{"compound": "hexagonal Ti₂NbMoN₄", "space_group": "#187", "method": "HSE06 hybrid DFT", "remark": "doubtful: it includes the strain energy of another functional's geometry", "formation energy [eV/atom]": -1.2}
{"compound": "Rh8PdPt", "space_group": "P4/m", "method": "MACE-MPA-0 (machine-learned potential)", "formation energy [eV/atom]": 0.0}
{"compound": "rhombohedral BaAl₂SnO₆", "space_group": "#148", "method": "r2SCAN meta-GGA", "formation energy [eV/atom]": -2.8}
{"compound": "tetragonal TaNiCu₂", "space_group": "#123", "method": "r2SCAN meta-GGA", "formation energy [eV/atom]": 0.1}